| crystal | case | method | remark | result |
|---|---|---|---|---|
| substitutional nitrogen impurity (N_O) in amorphous In-Ga-Zn-O of composition In:Ga:Zn = 5:1:3 | at the oxygen site bound to zinc at 1.90 and 2.10 Å and to indium at 2.11 and 2.15 Å prior to defect formation | r²SCAN | a learned potential made the glass; not checked against measurements, and a related check on crystals missed; the RPA puts such levels lower in energy; one site in one model | charge-state transition level (+/−) under the CBM 0.46 eV |
| nitrogen substituting for oxygen in amorphous InGaZnO4 | at the oxygen site bound to gallium at 1.83 and 1.85 Å and to zinc at 1.96 Å before defect formation | HISS | a learned potential made the glass; not checked against measurements, and a related check on crystals missed; one site in one model | charge-state transition level (+/−) under the CBM 1.33 eV; charge-state transition level (+/−) referenced to the VBM 2.12 eV |
| peroxide center from intrinsic hole trapping in amorphous In2O3 (q = +2) | mean across valence-band-edge sites | DD-PBE0 | a learned potential made the glass; not checked against measurements, and a related check on crystals missed | charge-state transition level (2+/0) under the CBM 1.30 eV; charge-state transition level (2+/0) referenced to the VBM 1.31 eV |
| an O vacancy in amorphous Ga-Zn oxide (Ga:Zn = 2:1) | mean over samples | HSE | a learned potential made the glass; not checked against measurements; the RPA puts such levels lower in energy | EC − ε(+2/0) with each charge state at its lowest-energy site 0.29 eV |
| self-trapped-hole peroxide center with net charge +2 in amorphous In-Zn mixed oxide ([In]:[Zn] = 1:5) | in a few-Å radius around a VBM O site, initial first shell: 4 Zn at 1.93, 1.94, 1.97, 2.49 Å | DD-PBE0 | a learned potential made the glass; not checked against measurements, and a related check on crystals missed; one site in one model | charge-state transition level (2+/0) under the CBM 1.57 eV; charge-state transition level (2+/0) referenced to the VBM 1.14 eV |
| interstitial oxygen in amorphous indium gallium zinc oxide (In:Ga:Zn = 10:1:1) | site relaxing to an O–O peroxide dimer in the 0 charge state, with neighbors Ga at 1.87 Å and In at 2.24 Å on one end, two In at 2.21 and 2.30 Å on the other | HISS | a learned potential made the glass; not checked against measurements, and a related check on crystals missed; one site in one model | charge-state transition level (0/2−) under the CBM 0.69 eV; charge-state transition level (0/2−) referenced to the VBM 2.29 eV |
| F on O's site in amorphous In-Ga-Zn oxide (In:Ga:Zn = 3:2:1) | mean over sites | HISS | a learned potential made the glass; not checked against measurements; some of its traps are shallow in r2SCAN, and may ionise in a larger cell | charge-state transition level (+/−) under the CBM -0.59 eV |
| interstitial hydrogen in amorphous indium gallium zinc oxide (In:Ga:Zn = 1:4:1) | structure 8, 174 atoms per cell | HSE06 (relaxed in HSE06) | a learned potential made the glass; not checked against measurements; the RPA puts such levels lower in energy | conduction band minimum minus the (+1/-1) transition level from the lowest formation energy over sites in each charge state (only the hydride included for -1) -0.54 eV; EC − ε(+1/-1) with each charge state at its lowest-energy site -0.24 eV |
| interstitial O in amorphous In-Ga-Zn oxide (In:Ga:Zn = 1:1:4) | at a site where it rests at charge 0 as a peroxide ion, with O bonded to Zn at 1.94 Å, Zn at 1.94 Å, In at 2.54 Å, and O bonded to In at 2.12 Å, Zn at 2.21 Å | r²SCAN | a learned potential made the glass; not checked against measurements, and a related check on crystals missed; the RPA puts such levels lower in energy; one site in one model | charge-state transition level (0/2−) under the CBM 0.78 eV |
| interstitial oxygen in amorphous indium gallium zinc oxide (In:Ga:Zn = 1:3:2) | mean across sites | DD-PBE0 | a learned potential made the glass; not checked against measurements, and a related check on crystals missed | charge-state transition level (0/2−) under the CBM 1.77 eV; charge-state transition level (0/2−) referenced to the VBM 2.19 eV |
| substitutional nitrogen impurity (N_O) in amorphous In-Ga-Zn-O of composition In:Ga:Zn = 2:1:3 | O site with initial bond lengths O–In = 2.05, 2.28, 2.29 Å and O–Zn = 2.16 Å | HSE06 (relaxed in HSE06) | a learned potential made the glass; not checked against measurements, and a related check on crystals missed; one site in one model | charge-state transition level (+/0) under the CBM 0.36 eV; charge-state transition level (0/−) under the CBM 0.68 eV; charge-state transition level (+/−) referenced to the VBM 1.66 eV; charge-state transition level (+/0) referenced to the VBM 1.82 eV; charge-state transition level (0/−) referenced to the VBM 1.50 eV |
| substitutional nitrogen impurity (N_O) in amorphous In-Ga-Zn-O of composition In:Ga:Zn = 2:1:1 | O site with d(O–Ga) = 1.84 Å, d(O–Zn) = 1.86 Å, d(O–In) = 2.14 Å in the defect-free cell | HSE06 (relaxed in HSE06) | a learned potential made the glass; not checked against measurements, and a related check on crystals missed; one site in one model; includes a lasting rearrangement of the glass | charge-state transition level (+/0) under the CBM 0.18 eV; charge-state transition level (+/−) referenced to the VBM 1.90 eV; charge-state transition level (+/0) referenced to the VBM 2.28 eV |